Q: What does r2SCAN give for the (100) surface of RbSn [I41/acd]?
A: The surface energy σ is 0.23 J m⁻².

Task: estimate the r2SCAN result for Sr2YSc2O6 [I4/mmm].
Answer: cell volume per atom 14.4 Å³ per atom

Task: estimate the HSE06 result for Mg2CrO5 [C2/m].
Answer: calculated energy gap 3.23 eV

Q: What does r2SCAN give for SrCa2Al6C6 [P-3m1]?
A: The cell volume per atom is 13.3 Å³ per atom.

Q: What does the study of doping limits (r2SCAN+rVV10, against HSE06's band edges) give for AsP6 [P2]?
A: The n-type doping limit below the CBM is -0.18 eV.

Task: estimate the r2SCAN result for CuBe2BS4 [Pmn21].
Answer: cell volume per atom 14.3 Å³ per atom

Q: What does r2SCAN give for the (001) facet of YCu4O8 [P-1]?
A: The vacuum work function is 6.78 eV.

Task: estimate the r2SCAN+rVV10 result for Ba2FeS4 [P21/m].
Answer: largest local moment 3.22 Bohr magnetons, magnetisation μ0M 0.00 T, magnitude of the spin polarization at the Fermi level 0.00 % and FM stabilisation energy against the most favourable competing order -28 meV per magnetic atom

Task: estimate the r2SCAN result for CuSb [P21/m].
Answer: cell volume per atom 21.5 Å³ per atom

Task: estimate the r2SCAN result for In2SiO5 [Pnnm].
Answer: cell volume per atom 14.3 Å³ per atom

Q: What does r2SCAN+rVV10 give for the (0001) surface of HgSn(BO3)2 [R-3] (remark: about 1.1 eV more on a face of like energy)?
A: The IE (semilocal DFT) is 6.50 eV and the depth of the conduction band minimum below the vacuum level in semilocal DFT is 4.10 eV.

Q: What does HSEsol give for Zn30OTe23S6 [P1]?
A: The formation energy from the elements is -0.64 eV atom⁻¹.

Q: What does r2SCAN+rVV10 give for InGa3S6 [Pc]?
A: The cell volume per atom is 22.7 Å³ per atom.

Q: What does r2SCAN give for HfNbC2 [P4/mmm]?
A: The formation energy from the elements is -0.86 eV atom⁻¹.

Task: estimate the r2SCAN result for Gd6O(CO3)6(OH)4 [P3] (remark: the magnetic order is undecided).
Answer: net magnetization 0.00 μB/atom

Q: What does PBEsol give for K5As4 [P21/c]?
A: The rigidity modulus is 5 GPa and the E-modulus is 14 GPa.

Q: What does r2SCAN give for the (211) facet of Mo5Ge3 [I4/mcm]?
A: The vacuum work function is 4.55 eV.

Q: What does the study of a defect (r2SCAN+rVV10, against HSE06's band edges) give for P on S's site in Ag3Al5S9 [P21]?
A: The defect formation energy (DFE) with EF at the center of the band gap, under defect-favoring growth conditions is -0.23 eV.

Task: estimate the r2SCAN result for the (001) surface of Ni7Pt2 [C2/m] (slab: large).
Answer: meta-GGA (r2SCAN) adsorption energy for *O 0.92 eV

Q: What does r2SCAN give for the (001) surface of MgHfPt5 [P4/mmm]?
A: The surface energy σ is 1.24 J m⁻².

Q: What does r2SCAN give for MgRuSi [P-62m]?
A: The formation energy from the elements is -0.46 eV atom⁻¹.

Task: estimate the r2SCAN result for BaSc35As25S10 [Pmm2].
Answer: calculated energy gap 0.00 eV

Q: What does r2SCAN give for Ca2DyTaO6 [Pc] (remark: 4f moments left out)?
A: The net magnetization is 0.00 μB/atom.

Task: estimate the r2SCAN result for YAgSe2 [P-421m].
Answer: cell volume per atom 24.6 Å³ per atom

Task: estimate the r2SCAN+rVV10 result for NaMgAl13Te20 [P1].
Answer: formation energy from the elements -0.58 eV atom⁻¹

Q: What does r2SCAN+DMFT at 600 K, paramagnetic give for Mn3MoN4 [I-42m] (double counting: following, kelvin: 600)?
A: The maximum persistent local magnetic moment along one axis in the paramagnetic state (DMFT) is 4.45 Bohr magnetons.

Q: What does r2SCAN give for NbO(AsO4) [Pna21]?
A: The electronic contribution to the dielectric constant from r2SCAN is 3.97.

Task: estimate the r2SCAN+rVV10 result for Rb4CrSe4 [P42/nmc].
Answer: K0 20 GPa

Task: estimate the r2SCAN result for Ni3Pt7B [Cmcm] (remark: the magnetic order is undecided).
Answer: net magnetization 0.35 μB/atom

Task: estimate the an estimate of Ce³⁺'s light (r2SCAN+U ΔSCF and a learned potential's force constants) result for NaAcN2H2 [Cm].
Answer: estimated ΔE_Stokes(Ce³⁺) 0.45 eV and predicted full width at half maximum of each of the two Ce³⁺ emission sub-bands at 300 K 284 meV

Task: estimate the r2SCANh result for TlBa23W7ReO48 [F-43m].
Answer: formation energy from the elements -2.73 eV atom⁻¹

Task: estimate the r2SCAN result for the (114) facet of NaCa2Mg8Rh4 [I4/mmm].
Answer: surface energy σ 0.93 J m⁻²